When CaBi3Ru4O14 [C2] is calculated with DFT (r2SCAN) (remark: metallic, and in good metals electrons carry most of the heat), the Pugh's ductility index (B/G) is 1.70, the v_l is 5.81 km s⁻¹, the shear wave velocity is 3.34 km s⁻¹, the Debye velocity is 3.71 km s⁻¹, the Debye temperature (Θ_D) is 477 K and the κ_min is 1.3 W/mK.
We ran r²SCAN+U on Bi2NiZrO6 [P21/c] and found that its elastic tensor component C46 is 4.1 GPa.
When rock-salt AmS is calculated with DFT (r2SCAN), the Am atomic magnetic moment μ(Am) is 6.38 Bohr magnetons and the S atomic magnetic moment μ(S) is -0.07 Bohr magnetons.
We ran DFT (r2SCAN) on B2 LaTl and found that its mean Bader atomic volume of lanthanum is 26.4 Å³ and its mean Bader atomic volume of thallium is 36.6 Å³.